Crystal; Space group; Theory; Volume [Å³ per atom]
V₃Ru; Immm, no. 71; DFT-PBEsol; 13